First-principles data

1. SnS (tin(II) sulfide) (No. 129), (001) face, 17.2-Å-thick slab: PBEsol (remark: doubtful: the reference from which the result counts may be unsound) surface energy 0.1 J/m²
2. HgSb2 (No. 141), (110) face, 10.3-Å-thick slab: HSE12s (remark: doubtful: it includes the strain energy of another functional's geometry) surface energy 0.4 J/m²
3. HfCoAl2 (Cmcm), (001) surface, 16.5 Å film: PBEsol surface energy 2.2 J/m²
4. Sn4SbP2 (No. 166), (10-11) face, 10.5-Å-thick slab: PBEsol surface energy 0.5 J/m²
5. HfZr3N2 (No. 38), (010) face, 3.8-Å-thick slab: HSE06 (remark: doubtful: it includes the strain energy of another functional's geometry) surface energy 2.2 J/m²
6. LaTa2Ru3 (No. 123), (110) face, 8.9-Å-thick slab: r2SCAN+SOC (remark: doubtful: it includes the strain energy of another functional's geometry) surface energy 2.0 J/m²
7. SrAuBi (No. 187), (11-20) face, 7.2-Å-thick slab: r2SCAN surface energy 0.6 J/m²
8. TaPt2 (No. 139), (110) face, 7.2-Å-thick slab: r2SCAN surface energy 1.9 J/m²